ordered In0.5Sc0.5N [P4/mmm, #123] was studied in WC (remark: without LO-TO splitting), where its highest Γ-point phonon frequency equals 508 cm^-1. Within optB88-vdW, CuBSe2 [Cm] (at 5 GPa) is found to have an average DOS within approximately ±0.2 eV of the Fermi level of 0.374 states/eV per atom and a mean Fermi velocity ⟨vF⟩ of 4.029 10⁵ m/s.